First-principles data

1. SrCaAgBi (F-43m), neutral Bi-on-Ca antisite, 32-atom cell, from the pure elements: r2SCAN ΔE_f 2.3 eV